Simulation summary

When a C atom (in C6H19AlHfN3O2; bonded to 3 H and N; one of 6 alike) of the adsorbed product of the step Al-O-H* + Hf(NMe2)4 → Al-O-Hf(NMe2)3* + HNMe2 (earlier: AlMe3 monomer binds at O-H and loses Me as CH4, then H2O replaces the grafted group's Me with OH, releasing CH4 (twice)) on α-cristobalite SiO$_{2}$(101) with 4.9 Q³ silanols/nm² (θ = 0.61 nm⁻²) is calculated with r²SCAN ΔSCF on r²SCAN+rVV10 geometries (remark: its lab check passed, but had no case like this; the product may have lower forms), the E$_{B}$(C 1s) (adsorbate-free surface E$_{vac}$ = 0, calibrated to one experimental line) is 290.88 eV.